Simulation summary

Q: What does GLLB-SC give for Mg2CdS2Te (space group Cmc21) (+4.5% biaxial strain in the (001) plane)?
A: The calculated electronic band gap is 3.34 eV.

Q: What does HSE06 give for hexagonal NW (space group P63/mmc)?
A: The calculated electronic band gap is 0.00 eV.

Task: estimate the HSE06 result for hexagonal Hg2U (space group P6/mmm).
Answer: calculated electronic band gap 0.00 eV

Task: estimate the GLLB-SC result for orthorhombic Bi2O6W (space group Aea2) (-1% biaxial strain in the (100) plane).
Answer: calculated electronic band gap 3.61 eV

Q: What does r2SCAN+D3(BJ) give for monoclinic C2H2N4O12 (space group P21/c) (-2.4% biaxial strain in the (010) plane)?
A: The calculated electronic band gap is 4.47 eV.

Q: What does HSE06 give for cubic Br6Rb2W (space group Fm-3m) (on the lattice of Rb2UBr6)?
A: The calculated electronic band gap is 0.00 eV.

Task: estimate the DD-RSH-CAM result for tetragonal AgCdPS4 (space group I-4) (on the lattice of NaCdPS4).
Answer: calculated electronic band gap 3.31 eV

Q: What does HSE06 give for tetragonal AlAuGeSe4 (space group I-4)?
A: The calculated electronic band gap is 1.89 eV.

Task: estimate the HSE06 result for Heusler CuNi2Sn (+3% shear strain between [110] and [001]).
Answer: calculated electronic band gap 0.00 eV

Q: What does r2SCAN give for cubic AgMo3 (space group Pm-3n) (on the lattice of Mo3Ir)?
A: The calculated electronic band gap is 0.00 eV.

Q: What does optPBE-vdW give for orthorhombic Al5Rh6Ti (space group Cmmm)?
A: The calculated electronic band gap is 0.00 eV.

Task: estimate the LDA result for monoclinic In2MgSSeTe2 (space group Pc).
Answer: calculated electronic band gap 0.82 eV

Task: estimate the r2SCAN result for tetragonal InLu4Pd5 (space group P4/mmm).
Answer: calculated electronic band gap 0.00 eV

Task: estimate the B3LYP result for alpha-O2Se (+6.75% shear strain between [110] and [001]).
Answer: calculated electronic band gap 5.33 eV

Task: estimate the r2SCAN result for tetragonal Co4Ge2LaSc3Si2 (space group I4mm) (-2% biaxial strain in the (001) plane) (remark: doubtful: the gap is so narrow that the bands may be crossed or inverted).
Answer: calculated electronic band gap 0.07 eV

Task: estimate the vdW-DF2 result for orthorhombic AlO (space group Imm2) (-2% biaxial strain in the (010) plane).
Answer: calculated electronic band gap 2.69 eV

Task: estimate the HSE06 result for tetragonal AgGd2Zn (space group P4/mmm) (-1% biaxial strain in the (001) plane).
Answer: calculated electronic band gap 0.00 eV

Task: estimate the mBJ result for orthorhombic ordered Sn0.75Ge0.25O2 (space group Pmmm).
Answer: calculated electronic band gap 2.49 eV

Q: What does PBEsol give for tetragonal MnO4Rb3 (space group I-42m) (at 1 GPa)?
A: The calculated electronic band gap is 1.14 eV.

Q: What does HSE06 give for trigonal Mo2SSe2Te (space group P3m1) (+3% biaxial strain in the (0001) plane, other dimensions held)?
A: The calculated electronic band gap is 0.39 eV.

Task: estimate the PBEsol+D3(BJ)+SOC result for rhombohedral AgBaGaMg (space group R3m).
Answer: calculated electronic band gap 0.00 eV

Task: estimate the HSE06 result for monoclinic In2O7Si2 (space group C2/m) (-1.5% biaxial strain in the (010) plane).
Answer: calculated electronic band gap 4.83 eV

Task: estimate the PBEsol result for tetragonal Br4Cl2In2Pd (space group I4/mmm) (-1.5% uniaxial strain along [001], other dimensions held).
Answer: calculated electronic band gap 0.00 eV

Q: What does r2SCAN give for Y2Pd2In (space group P4/mbm)?
A: The calculated electronic band gap is 0.00 eV.

Experimentally, LaMg (Pm-3m) has a band gap of 0 eV (a metal, no gap).
Q: What does HSE06 give for CsCl-type LaMg?
A: The calculated electronic band gap is 0.00 eV.

Task: estimate the M06-2X result for trigonal CrO6RbTe (space group P312) (at 10 GPa).
Answer: calculated electronic band gap 5.30 eV

Q: What does HSE06 give for hexagonal Co2Mo3Ni (space group P-6m2)?
A: The calculated electronic band gap is 0.00 eV.

Q: What does HSE06 give for tetragonal Ca2GaNbO6 (space group I4/m)?
A: The calculated electronic band gap is 5.33 eV.

Q: What does HISS give for hexagonal InNZr2 (space group P63/mmc) (-0.5% uniaxial strain along [0001])?
A: The calculated electronic band gap is 0.00 eV.

Q: What does HSE06 give for Rb2LaBiS4 (space group P2/m)?
A: The calculated electronic band gap is 2.67 eV.

Q: What does r2SCAN give for NiPtBi3 (space group P21/m) (-1.5% uniaxial strain along [001])?
A: The calculated electronic band gap is 0.00 eV.

Task: estimate the LDA result for orthorhombic Ag2BaPd (space group Cmcm).
Answer: calculated electronic band gap 0.00 eV